Simulation summary

compound	symmetry	case	theory	remark	density of states within about 0.4 eV of the Fermi energy [states/eV per atom]
BaNb7O9	P4/mmm	Cd substituting for Nb (site 3 of 3), 14.3% Cd	HSE06 hybrid DFT	-	0.190
Ta$_2$Ni$_5$	C2/c	neutral nickel vacancy defect ($\mathrm{Vac_{Ni}}$) (11-fold site), 28-atom cell	TM	-	0.869
WSi$_5$C$_6$	P2	-	HSE06 hybrid DFT	-	0.311
Si$_2$CGe	Pmc2$_1$	-	r2SCAN+SOC	-	0.067
In$_4$N$_3$As	Pmm2	-	GGA-PBEsol	-	0.091
Ta$_3$W$_2$	I4/mmm	molybdenum at the tungsten position ($\mathrm{Mo_{W}}$), 1 in 10	HSE12s	-	0.796
NiAu7	Fm-3m	-	HISS	doubtful: the average over energy may be far from the value at the Fermi level itself, and can even change the other way	0.251
AuAg2Sn	P4/mmm	-	AM05	-	0.312
Mg$_2$PbCu$_2$In$_2$	C2/m	-	r2SCAN meta-GGA	-	0.342
NbWSSe3	Pmn21	-	HSE06+D3(BJ)	-	0.299
Hf$_4$TaSSe$_9$	P1	neutral antisite tantalum on the hafnium sublattice ($\mathrm{Ta_{Hf}}$) (site 3 of 4), 30-atom cell	DFT-LDA	-	0.268
Ca2Cu4SiGe	P-3m1	-	OFR2	-	0.369
HfNbTe4	P-3m1	Ta substituting for Nb, 1 in 4	r2SCAN+D3(BJ)	-	0.431
WMo$_{14}$Al	P4/mmm	neutral molybdenum vacancy defect ($\mathrm{Vac_{Mo}}$) (site 3 of 5), 32-atom cell	GGA-PBEsol	-	0.715
TaNb$_2$WS$_8$	Pmm2	antimony at the sulfur position ($\mathrm{Sb_{S}}$) (next to 1 Nb and 2 Ta), 1 in 16	HISS+SOC	-	0.313
Mg$_6$AuBi$_2$	P$\bar{6}$2m	neutral magnesium vacancy defect ($\mathrm{Vac_{Mg}}$) (10-fold site), 27-atom cell	HSE06 hybrid DFT	-	0.309